DFT-r2SCAN predicts that Lu7HfW11SbO48 (P1) has an energy above competing phases of 22 meV/atom.
DFT-r2SCAN gives O20Ta19 (Cmmm, No. 65) an energy above competing phases of 43 meV/atom, a cohesive energy of 7.53 eV/atom and a states at Fermi level of 0.22 per eV per atom.
DFT-r2SCAN predicts that SrHfN2 (P4/nmm) has an energy above competing phases of -93 meV/atom.
DFT-r2SCAN predicts that B8Be6Mo6W (P63/m, No. 176) (remark: with spin-orbit coupling) has an energy above competing phases of 33 meV/atom.
DFT-r2SCAN gives Cu3HfLiTe4 (P-43m, No. 215) an energy above competing phases of 36 meV/atom.
DFT-r2SCAN predicts that Al38N39V (P31m, No. 157) has an energy above competing phases of 27 meV/atom and a cohesive energy of 5.80 eV/atom.
DFT-r2SCAN predicts that Al20F2Mg2Na4O33 (R-3m, No. 166) has an energy above competing phases of 22 meV/atom.
DFT-r2SCAN gives BaGa4O7 (P312) an energy above competing phases of 7 meV/atom.